{"compound": "clean Cu(111) vs. amorphous HfO2 with 6.7 OH/nm²", "system": "initial uptake of (cyclopentadienyl)tris(dimethylamido)hafnium after the inhibitor butanethiol (100 Pa; a full layer wherever it stays), precursor gas at 10 Pa", "method": "transition-state theory on r2SCAN+rVV10 (no better than guessing on published processes)", "remark": "this method missed its lab check on sticking probabilities; first steps on ideal surfaces, not a film's selectivity; one patch of a glass that a learned potential made; the limits are for a further step that takes 1 s or no time; this approach missed its lab check on selectivity; uptake on Cu(111) is rough; uptake on HfO2 may be too low", "lower limit of log_10[R_uptake(Cu(111))/R_uptake(HfO2)] at 150 °C": -28.0, "lower limit of log_10[R_uptake(Cu(111))/R_uptake(HfO2)] at 250 °C": -23.0, "log10(uptake rate on Cu(111) / uptake rate on HfO2) at 150 °C, upper limit": -26.5, "log10(uptake rate on Cu(111) / uptake rate on HfO2) at 250 °C, upper limit": -21.8}